{"compound": "cubic Co", "space_group": "Fm-3m", "system": "hydrogen interstitial (H_i), 108-site supercell", "method": "r²SCAN", "remark": "not checked against measurements; r2SCAN overstates cobalt's moment", "site preference ΔE = E(off-center H in V_Co) − E(this configuration), with any replaced atom referenced to the bulk [eV]": 1.38}